formula; system; theory; remark; ΔG_rxn (25 °C, each gas at 1 bar) [eV]; ΔG_rxn (400 °C, each gas at 1 bar) [eV]; ΔG_rxn (900 °C, each gas at 1 bar) [eV]
hydrogenated amorphous silicon carbonitride (a-SiCN:H, 21 at.% H, Si46N32C26H28 cell); reaction Si-C + H2O → Si-OH + H-C of one molecule with one Si-C bond, for one 1.91 Å Si–C bond selected for low product energy, attacked Si coordinated by 2 N and 2 C, leaving C by 1 H and 3 Si, at 84°, 114° and 122° to the breaking bond; r2SCAN+rVV10; "this method missed its lab check on reaction energies; the glass is a bond-switching model; this glass's gap and easiest reactions may be those of defects"; -1.24; -0.58; 0.27